compound & case & functional & remark & core-level Zn 2p3/2 binding energy (from the vacuum level of the adsorbate-free surface, calibrated to one measured line) [eV] \\
\hline
hydroxylated wurtzite ZnO(0001), with 5.6 bridging OH per nm² & surface Zn atom (bonded to 3 O, and to O of the adsorbate; 1.4 Å below the adsorbate-free surface's top heavy atom; one of 2 alike) beside the adsorbed product of the step OH* + HCOOH → O2CH* + H2O, coverage 0.92 per nm² & HSE06 ΔSCF on r2SCAN+rVV10 geometries & the slab has an unscreened polarization field; the slab's own field lowers the top's lines by roughly 0.2 eV against the substrate's; its calibration, in a metal, may not carry over; the product may have lower forms & 1024.31 \\